Simulation summary

antipolar Pbca-ZrO2 with 6.25% of the host cations replaced by gadolinium and 1.56% of the oxygen sites left vacant to compensate, ε_xx = ε_yy = +3% referred to the polar phase's (111) plane, this phase's own lowest-energy orientation, one SQS realization, Zr30Gd2O63 by r2SCAN+rVV10 (remark: not checked against measurements) → smallest pseudocubic lattice constant 5.152 Å, intermediate edge length of the pseudocubic cell 5.154 Å, longest pseudocubic lattice constant 5.327 Å
C-doped t-Hf0.5Zr0.5O2 (P42/nmc, 6.25% C on cation sites), zero pressure, one Hf15Zr15C2O64 SQS by DFT-PBEsol (remark: not checked against measurements; the tetragonal cell is distorted, and is tetragonal only on average) → smallest pseudocubic lattice constant 5.076 Å, intermediate edge length of the pseudocubic cell 5.082 Å, longest pseudocubic lattice constant 5.174 Å
P42/nmc-phase ZrO2 whose cation sites are 12.5% Er and whose O sites are 3.12% vacant, the vacancies compensating the dopant, zero pressure, one Zr28Er4O62 SQS by DFT (LDA) (remark: not checked against measurements) → smallest pseudocubic lattice constant 5.063 Å, intermediate edge length of the pseudocubic cell 5.067 Å, longest pseudocubic lattice constant 5.084 Å
monoclinic (P21/c) Hf0.5Zr0.5O2 with Gd on 6.25% of the cation sites and compensating vacancies on 1.56% of the O sites, clamped to the polar phase's (001) plane at -3% biaxial strain, in its own lowest orientation, one quasi-random Hf15Zr15Gd2O63 cell by DFT (LDA) (remark: not checked against measurements) → smallest pseudocubic lattice constant 4.865 Å, intermediate edge length of the pseudocubic cell 5.056 Å, longest pseudocubic lattice constant 5.391 Å
HfO2:La,Mo (6.25 and 3.12 cat%, respectively) in the monoclinic P21/c phase, zero pressure, one Hf29La2MoO64 SQS by r2SCAN+rVV10 (remark: not checked against measurements) → smallest pseudocubic lattice constant 5.127 Å, intermediate edge length of the pseudocubic cell 5.219 Å, longest pseudocubic lattice constant 5.285 Å
Ce-doped t-ZrO2 (P42/nmc, 9.38% Ce on cation sites), zero pressure, one Zr29Ce3O64 SQS by DFT-r2SCAN → smallest pseudocubic lattice constant 5.125 Å, intermediate edge length of the pseudocubic cell 5.129 Å, longest pseudocubic lattice constant 5.248 Å
Gd-doped monoclinic HfO2 (P21/c) with Gd on 6.25% of cation sites and charge-compensating vacancies on 1.56% of O sites, ε_xx = ε_yy = +1% referred to the polar phase's (001) plane, this phase's own lowest-energy orientation, one SQS realization, Hf30Gd2O63 by DFT (LDA) (remark: not checked against measurements) → smallest pseudocubic lattice constant 5.046 Å, intermediate edge length of the pseudocubic cell 5.204 Å, longest pseudocubic lattice constant 5.251 Å
N-doped tetragonal (P42/nmc) HfO2 with N on 3.12% of anion sites and charge-compensating O vacancies on 1.56% of O sites, σ = 0, Hf32O61N2 supercell by DFT-r2SCAN (remark: not checked against measurements; the tetragonal cell is distorted, and is tetragonal only on average) → smallest pseudocubic lattice constant 5.068 Å, intermediate edge length of the pseudocubic cell 5.085 Å, longest pseudocubic lattice constant 5.176 Å